At the DFT (LDA) level, TiO2 in the rutile structure with Ge occupying 1 of the Ti sites in 8 formula units (monodomain C2/m phase under (001) epitaxial strain of 0%, referred to ideal rutile axes a ≤ b, fixed-strain response at 0 K) (remark: the same calculation in r2SCAN+rVV10 missed its lab check; undoped rutile TiO2 comes out much too soft) shows a lowest principal static permittivity of 123, a middle principal static permittivity of 131 and a highest principal static permittivity of 152.

At the DFT (LDA) level, rutile TiO2 ((111) film strained 50% of the way to the lattice of SnO2, space group Cc, the ideal rutile cell's axes a ≤ b, single domain at 0 K and fixed strain) (remark: the same calculation in r2SCAN+rVV10 missed its lab check; the cell is polar, so this may be a frozen ferroelectric's response; undoped rutile TiO2 comes out much too soft) shows a lowest principal static permittivity of 125, a middle principal static permittivity of 186 and a highest principal static permittivity of 463.

According to DFT-PBEsol, anatase TiO2 with 4 Al for Ti and 2 O vacancies in 12 formula units (lowest arrangement found, stress-free, space group C2/c, the ideal anatase cell's axes a ≤ b, single domain at 0 K and fixed strain) (remark: the same calculation in r2SCAN+rVV10 missed its lab check) has a lowest principal static permittivity of 14.8, a middle principal static permittivity of 16.4 and a highest principal static permittivity of 21.5.

At the DFT (LDA) level, Al-substituted rutile TiO2 (8-f.u. supercell, 2 Al_Ti, 1 oxygen vacancy) (lowest arrangement found, (101) film strained 50% of the way to the lattice of MoO2, space group P1, the ideal rutile cell's axes, single domain at 0 K and fixed strain) (remark: the same calculation in r2SCAN+rVV10 missed its lab check; undoped rutile TiO2 comes out much too soft) shows a lowest principal static permittivity of 25.1, a middle principal static permittivity of 30.8 and a highest principal static permittivity of 80.8.

According to r2SCAN+rVV10 with PBEsol's Born charges and ε∞, anatase TiO2 with 1 Bi for Ti and 1 F for O in 8 formula units (lowest arrangement found, stress-free, space group Cm, the ideal anatase cell's axes a ≤ b, single domain at 0 K and fixed strain) (remark: this method missed its lab check; a very soft mode makes the permittivity uncertain along one axis; functionals give different space groups; the cell is polar, so this may be a frozen ferroelectric's response) has a lowest principal static permittivity of 27.5, a middle principal static permittivity of 38.7 and a highest principal static permittivity of 196.

At the DFT-PBEsol level, Al-substituted rutile TiO2 (16-f.u. supercell, 2 Al_Ti, 1 oxygen vacancy) (lowest-energy configuration found, (101) film epitaxially strained to RuO2, space group P1, ideal rutile axes, single domain at 0 K and constant strain) (remark: the same calculation in r2SCAN+rVV10 missed its lab check; the rutile cell can't hold a distortion that may lower it; a very soft mode makes the permittivity uncertain normal to the film; functionals disagree over twofold along one direction; for one orientation of the dopants; the cell is polar, so this may be a frozen ferroelectric's response; undoped rutile TiO2 comes out much too soft) shows a lowest principal static permittivity of 66.6, a middle principal static permittivity of 122 and a highest principal static permittivity of 780.

According to DFT (LDA), anatase TiO2 with 2 Bi for Ti and 1 O vacancy in 16 formula units (lowest arrangement found, stress-free, space group P-1, the ideal anatase cell's axes a ≤ b, single domain at 0 K and fixed strain) (remark: the same calculation in r2SCAN+rVV10 missed its lab check; the anatase cell is partly reconstructed) has a lowest principal static permittivity of 27.6, a middle principal static permittivity of 35.3 and a highest principal static permittivity of 51.0.

At the DFT-PBEsol level, rutile-structured TiO2 with Ti-site co-substitution of 1 In and 1 V per 8-f.u. supercell (lowest-energy configuration found, relaxed to zero stress, space group P1, ideal rutile axes with a ≤ b, single domain at 0 K and constant strain) (remark: the same calculation in r2SCAN+rVV10 missed its lab check; the cell is polar, so this may be a frozen ferroelectric's response; undoped rutile TiO2 comes out much too soft) shows a lowest principal static permittivity of 49.2, a middle principal static permittivity of 64.1 and a highest principal static permittivity of 76.4.

At the DFT-PBEsol level, rutile TiO2 with 2 Al for Ti and 1 O vacancy in 16 formula units (lowest arrangement found, (101) film strained 50% of the way to the lattice of MoO2, space group P1, the ideal rutile cell's axes, single domain at 0 K and fixed strain) (remark: the same calculation in r2SCAN+rVV10 missed its lab check; the rutile cell can't hold a distortion that may lower it; for one orientation of the dopants; the cell is polar, so this may be a frozen ferroelectric's response; undoped rutile TiO2 comes out much too soft) shows a lowest principal static permittivity of 66.8, a middle principal static permittivity of 92.4 and a highest principal static permittivity of 191.

According to DFT-PBEsol, TiO2 in the rutile structure ((111) film strained to take up 50% of its lattice mismatch with RuO2, single-domain C2/m phase, ideal rutile frame with a ≤ b, at 0 K and constant strain) (remark: the same calculation in r2SCAN+rVV10 missed its lab check; undoped rutile TiO2 comes out much too soft) has a lowest principal static permittivity of 136, a middle principal static permittivity of 211 and a highest principal static permittivity of 550.

According to DFT (LDA), rutile TiO2 with 1 In for Ti and 1 Ta for Ti in 8 formula units (lowest arrangement found, stress-free, space group Cm, the ideal rutile cell's axes a ≤ b, single domain at 0 K and fixed strain) (remark: the same calculation in r2SCAN+rVV10 missed its lab check; a very soft mode makes the permittivity uncertain along one axis; functionals give different space groups; the cell is polar, so this may be a frozen ferroelectric's response; undoped rutile TiO2 comes out much too soft) has a lowest principal static permittivity of 110, a middle principal static permittivity of 136 and a highest principal static permittivity of 457.

At the DFT-PBEsol level, perovskite BaTiO3 with 1 Y_Ti and 1 Ta_Ti substitutions in 8 formula units (single-domain Cm phase, lowest-energy configuration sampled, clamped at its stress-free lattice, 0 K, pseudocubic axes ordered a ≤ b ≤ c) (remark: the same calculation in r2SCAN+rVV10 missed its lab check; the cell is polar, so this may be a frozen ferroelectric's response) shows a lowest principal static permittivity of 24.9, a middle principal static permittivity of 62.6 and a highest principal static permittivity of 78.8.

According to r2SCAN+rVV10 with PBEsol's Born charges and ε∞, perovskite SrTiO3 with 1 Cd for Sr in 8 formula units (stress-free, space group C2, pseudocubic axes a ≤ b ≤ c, single domain at 0 K and fixed strain) (remark: this method missed its lab check; a very soft mode makes the permittivity uncertain along one axis; functionals disagree on whether it's polar; the cell is polar, so this may be a frozen ferroelectric's response; omits the quantum motion that keeps real SrTiO3 non-polar) has a lowest principal static permittivity of 188, a middle principal static permittivity of 345 and a highest principal static permittivity of 630.

According to r2SCAN+rVV10 with PBEsol's Born charges and ε∞, perovskite CaTiO3 with 1 Al_Ti and 1 Ta_Ti substitutions in 8 formula units (lowest arrangement found, stress-free, space group P-1, pseudocubic axes a ≤ b ≤ c, single domain at 0 K and fixed strain) (remark: this method missed its lab check; functionals disagree over twofold along one direction; r2SCAN+rVV10 overestimates undoped CaTiO3's permittivity) has a lowest principal static permittivity of 123, a middle principal static permittivity of 167 and a highest principal static permittivity of 208.

According to DFT (LDA), anatase TiO2 with 3 Ti replaced by Ge in a supercell of 8 formula units (space group P2, single quasi-random configuration, referred to ideal anatase axes with a ≤ b, one domain at 0 K, cell clamped at its stress-free size and shape) (remark: the same calculation in r2SCAN+rVV10 missed its lab check) has a lowest principal static permittivity of 18.4, a middle principal static permittivity of 23.8 and a highest principal static permittivity of 28.3.

According to DFT-PBEsol, anatase TiO2 with 1 O replaced by S in a supercell of 8 formula units (stress-free, space group P1, the ideal anatase cell's axes a ≤ b, single domain at 0 K and fixed strain) (remark: the same calculation in r2SCAN+rVV10 missed its lab check; functionals give different space groups; the cell is polar, so this may be a frozen ferroelectric's response) has a lowest principal static permittivity of 32.4, a middle principal static permittivity of 46.7 and a highest principal static permittivity of 90.0.

At the r2SCAN+rVV10 with PBEsol's Born charges and ε∞ level, a (001) superlattice of rutile TiO2 and HfO2 (5 and 1 cation planes in turn, stress-free, space group C2/m, the ideal rutile cell's axes a ≤ b, single domain at 0 K and fixed strain) (remark: this method missed its lab check; the rutile cell can't hold a distortion that may lower it; a very soft mode makes the permittivity uncertain normal to the layers; undoped rutile TiO2 comes out much too soft) shows a lowest principal static permittivity of 159, a middle principal static permittivity of 419 and a highest principal static permittivity of 680.

At the DFT (LDA) level, perovskite-type LaYbO3 (Pnma symmetry, zero-stress reference cell, pseudo-cubic basis c ≥ b ≥ a, single domain, fixed-cell response at 0 K) shows a lowest principal static permittivity of 25.8, a middle principal static permittivity of 29.3 and a highest principal static permittivity of 37.3.

At the DFT (LDA) level, a (101) superlattice of rutile TiO2 and SiO2 (1 and 3 cation planes in turn, stress-free, space group P21, the ideal rutile cell's axes, single domain at 0 K and fixed strain) (remark: the same calculation in r2SCAN+rVV10 missed its lab check; functionals disagree on how polar it is; the cell is polar, so this may be a frozen ferroelectric's response; undoped rutile TiO2 comes out much too soft) shows a lowest principal static permittivity of 14.3, a middle principal static permittivity of 39.3 and a highest principal static permittivity of 41.8.

At the DFT (LDA) level, the 8-formula-unit anatase TiO2 cell containing 2 Ga_Ti and 1 oxygen vacancy (V_O) (most stable configuration found, cell and ions fully relaxed, C2/m symmetry, ideal anatase axes (a ≤ b), single-domain response at fixed strain, T = 0 K) (remark: the same calculation in r2SCAN+rVV10 missed its lab check; the anatase cell is probably only metastable) shows a lowest principal static permittivity of 16.7, a middle principal static permittivity of 20.6 and a highest principal static permittivity of 25.5.

According to DFT-PBEsol, Y-substituted rutile TiO2 (8-f.u. supercell, 2 Y_Ti, 1 oxygen vacancy) (lowest-energy configuration found, (110) film under +2% biaxial strain, space group Imm2, ideal rutile axes with a ≤ b, single domain, 0 K, constant strain) (remark: the same calculation in r2SCAN+rVV10 missed its lab check; for one orientation of the dopants; undoped rutile TiO2 comes out much too soft) has a lowest principal static permittivity of 14.3, a middle principal static permittivity of 61.2 and a highest principal static permittivity of 100.

At the DFT (LDA) level, perovskite SrTiO3 with 1 Zr for Ti in 4 formula units ((111) film at +2% biaxial strain, space group P1, pseudocubic axes a ≤ b ≤ c, single domain at 0 K and fixed strain) (remark: the same calculation in r2SCAN+rVV10 missed its lab check; for one orientation of the dopants; the cell is polar, so this may be a frozen ferroelectric's response; omits the quantum motion that keeps real SrTiO3 non-polar) shows a lowest principal static permittivity of 46.4, a middle principal static permittivity of 86.7 and a highest principal static permittivity of 120.

According to r2SCAN+rVV10 with PBEsol's Born charges and ε∞, rutile TiO2 with 1 Ge for Ti in 16 formula units (stress-free, space group Fmmm, the ideal rutile cell's axes a ≤ b, single domain at 0 K and fixed strain) (remark: this method missed its lab check; functionals disagree over twofold along one direction; undoped rutile TiO2 comes out much too soft) has a lowest principal static permittivity of 179, a middle principal static permittivity of 180 and a highest principal static permittivity of 284.

According to DFT (LDA), perovskite SrTiO3 with 1 La for Sr and 1 Al for Ti in 4 formula units (lowest arrangement found, (001) film clamped to the lattice of SrRuO3, space group P1, pseudocubic axes a ≤ b, single domain at 0 K and fixed strain) (remark: the same calculation in r2SCAN+rVV10 missed its lab check; for one orientation of the dopants; the cell is polar, so this may be a frozen ferroelectric's response; omits the quantum motion that keeps real SrTiO3 non-polar) has a lowest principal static permittivity of 51.7, a middle principal static permittivity of 133 and a highest principal static permittivity of 205.